Calculated properties

compound & symmetry & case & theory & remark & result \\
\hline
orthorhombic MgZr3O & Cmcm & S(i) defect & r²SCAN & with one O atom pushed out of its site & volume that one added S atom takes up 14.9 Å³ \\
cubic Y16Rh15Sn & Fm-3m & - & r²SCAN & - & volume 20 Å³/atom \\
Pb16HfTi15O48 & Fm-3m & - & r2SCANh & - & formation energy -2.5 eV/atom \\
antiperovskite La3InN(111) & Pm-3m & - & r²SCAN & - & work function 3.2 eV \\
Zr2InN MAX phase(10-10) & - & - & the study of adsorption in HSE06 (starting from r2SCAN's structures) & - & adsorption energy of O by HSE06 -1.819 eV \\
monoclinic BeSnAsP(20-1) & Cc & - & r2SCAN+rVV10 & - & surface energy 1.1 J/m2 \\
cubic ZrAuIn & F-43m & - & r²SCAN & - & energy of the cheapest swap of two unlike atoms 2.38 eV \\
orthorhombic ZrCoAs(101) & Pnma & - & r²SCAN & - & surface energy 1.7 J/m2 \\